crystal, symmetry, system, functional, result
Li2GeSe3, No. 44, -, PET-OMAD-S (machine-learned potential), lowest optical phonon frequency at Γ (imaginary shown as negative) 49.48 cm⁻¹
BaAgBi, No. 194, -, HSE, lowest optical phonon frequency at Γ (imaginary shown as negative) 40.00 cm⁻¹
Sn2SeS3, No. 166, "(0001) plane strained biaxially by +2.4%, remaining dimensions unchanged", GGA-PBEsol, lowest optical phonon frequency at Γ (imaginary shown as negative) 53.87 cm⁻¹
SnSi3, P3m1, -, r²SCAN, "lowest optical phonon frequency at Γ (imaginary shown as negative) 75.80 cm⁻¹; average lattice thermal conductivity at 300 K 54.64 W m⁻¹ K⁻¹; κ_lat ⊥ c at 300 K 64.23 W m⁻¹ K⁻¹; κph ∥ c at 300 K 35.44 W m⁻¹ K⁻¹; isotopically pure lattice thermal conductivity κ_pure at 300 K, averaged over x, y and z 63.02 W m⁻¹ K⁻¹"
Sc3FeO, No. 221, "(111) plane strained biaxially by -1.5%, remaining dimensions unchanged", GGA-PBEsol, lowest optical phonon frequency at Γ (imaginary shown as negative) 118.7 cm⁻¹
IrRhPt10, No. 139, (001) in-plane biaxial strain of -1.5%, GGA-PBEsol, lowest optical phonon frequency at Γ (imaginary shown as negative) 49.13 cm⁻¹
SnGe7Si4, No. 1, "(001) plane strained biaxially by +1.6%, remaining dimensions unchanged", MACE-MPA-0 (machine-learned potential), lowest optical phonon frequency at Γ (imaginary shown as negative) 72.11 cm⁻¹
BaMgGa3, No. 119, -, GGA-PBEsol, lowest optical phonon frequency at Γ (imaginary shown as negative) 79.55 cm⁻¹